DFT results

| Compound | Case | Method | Remark | Result |
|---|---|---|---|---|
| bare silicon (001) wafer surface, 2×1 reconstructed | reaction SbCl3(g) → SbCl2* + Cl* (dissociative adsorption; the two halves go to the two atoms of one dimer) at whichever two nearby dimer atoms give the lowest path (bare Si and bare Si), 2.36 nm² surface cell | r2SCAN+rVV10 | this method missed its lab check on barriers; no saddle was found; the barrier from the intact adsorbed state is unknown | E_a from the start of the path 0.00 eV |
| α-cristobalite SiO2(101) surface with 4.9 single silanols/nm² | etch step (*O)3SiF + CHF3(g) → (*O)2SiF2 + *OCHF2 (CHF3 breaking the Si-O back bond), 1.63 nm² surface cell | r2SCAN+rVV10 | this method missed its lab check on barriers | activation energy from the adsorbed state 2.80 eV; transition state energy E_TS referenced to the free reactants 2.41 eV; back-reaction barrier 2.12 eV; effective barrier (largest energy rise from an earlier to a later state along the pathway) 2.80 eV |
| a-Si3N4 slab terminated by NH2 (4.3 nm⁻²) and NH (4.3 nm⁻²) | reaction Si(nBu)(OH)3 → C4H11O3Si* + H* (by O-H scission, opening one of the surface's Si-N bonds; Si(nBu)(OH)3 = butyltrihydroxysilane), 1.16 nm² supercell | optB88-vdW//r2SCAN+rVV10 | r2SCAN+rVV10 missed its lab check on barriers; crowded by its periodic images; its edge-sharing tetrahedra may be unusually reactive; one patch of a glass that a learned potential made; the slab has a lower form | activation barrier from the adsorbed state 0.99 eV; ΔE_TS (vs. separated reactants) -0.55 eV |
| Si0.5Ge0.5(100)-(2×1) surface, each dimer atom capped by one Cl | etch step (*Si)SiCl3 + HCl(g) → *SiH + SiCl4(g) (HCl breaking the last Si-Si back bond; once the site has reacted with 2 Cl2), 1.22 nm² surface cell | HSE06-D3(BJ)//r2SCAN+rVV10 | r2SCAN+rVV10 missed its lab check on barriers; a barrierless path may exist; a higher saddle may lie on the way; includes the strain of a crowded layer; one random arrangement of the alloy; other bonds change too; the saddle covers only a later part of the step | E_TS − E_IS 1.07 eV; apparent activation barrier relative to the separated reactants -0.05 eV |